DFT (PBEsol) gives InAl2As2Sb (space group #156) (remark: doubtful: the gap is so narrow that the bands may be inverted) a reciprocal of the direction-averaged inverse hole effective mass of 0.115 m₀.
r2SCAN meta-GGA gives SrPbHf2S6 (space group #38) a reciprocal of the direction-averaged inverse hole effective mass of 0.420 m₀.
PBE+D3(BJ) gives ZnCdSeTe (space group Pmm2) (+1% uniaxial strain along [010]) a reciprocal of the direction-averaged inverse hole effective mass of 0.173 m₀.
GFN1-xTB (tight binding) predicts that Ti3SiO8 (space group Cmmm) (+2.4% shear strain between [010] and [100]) has a reciprocal of the direction-averaged inverse hole effective mass of 0.987 m₀, a strain energy per atom of 1.081 meV atom⁻¹ and a shear stress of 1.612 GPa.
DFT-LDA predicts that aluminum phosphate (space group #82) (remark: doubtful) has a reciprocal of the direction-averaged inverse hole effective mass of 7.008 m₀.
DFT-LDA gives InAlPAs (space group #160) (-1.5% biaxial strain in the (0001) plane, other dimensions held) a reciprocal of the direction-averaged inverse hole effective mass of 0.167 m₀, a strain energy per atom of 5.886 meV atom⁻¹ and an average in-plane stress (tensile positive) of -2.757 GPa.
DFT (PBE) gives Sc2InAlN4 (space group #8) (at 5 GPa) a reciprocal of the direction-averaged inverse hole effective mass of 0.517 m₀.
DFT (PBE) predicts that Rb2TaNbO6 (space group #25) (remark: doubtful) has a reciprocal of the direction-averaged inverse hole effective mass of 1.644 m₀.